DFT results

Task: estimate the rVV10 result for C8H12O4 (P-1) (under 6 GPa pressure) (remark: without LO-TO splitting).
Answer: highest optical phonon frequency at Γ 3448 cm⁻¹

Q: What does LDA give for ordered Zn0.5Hg0.5S (P21/m) (remark: doubtful: it includes the strain energy of another functional's geometry)?
A: The ΔE_f is -0.42 eV atom⁻¹.

Task: estimate the vdW-DF-cx result for ordered Hf0.25Ti0.75Si (Pmmm).
Answer: DOS near E_F (about ±0.2 eV) 0.566 states/eV per atom

Task: estimate the r2SCAN result for Zr2Nb4FeAs2 (Amm2).
Answer: calculated VBM–CBM gap 0.00 eV